Computed values

PET-OMat-S (machine-learned potential) run on Ti3HfO8 in Immm, ε_biax = +0.75% in the (001) plane finished: energy relative to the unstrained cell = 2.227 meV/atom, mean in-plane stress, positive in tension = 4.177 GPa
DFT (LDA) run on MoFe7 in Im-3m, in the Fe7Co lattice finished: calculated band gap = 0.0 eV
DFT (r2SCAN) run on Ga3InAs2Sb2 in Amm2, ε_biax = +1.5% in the (010) plane finished: lattice constant a = 4.303 Å, lattice constant b = 8.464 Å, lattice constant c = 12.23 Å, density = 5.349 g/cm³, mean distance to the nearest neighbour = 2.574 Å, shortest distance from Sb to its first shell of neighbours = 2.610 Å
DFT (PBEsol) run on TiS2 in P63/mmc, external pressure of 4 GPa finished: density of states at the Fermi level = 0.303 states/eV per atom, enthalpy relative to the P42/nmc structure = -162.9 meV/atom